Calculated properties

La4N3 [#139] was studied in GGA-PBEsol, where its lowest optical-branch frequency at the BZ center (negative for an imaginary mode) equals 90.68 1/cm, its e-ph resistivity at 300 K (I ∥ ab) equals 34.27 μΩ-cm, its c-axis electron-phonon resistivity at 300 K equals 53.53 μΩ-cm, its electron-phonon coupling parameter equals 0.562 and its conduction-electron mean free path at 300 K equals 4.268 nm.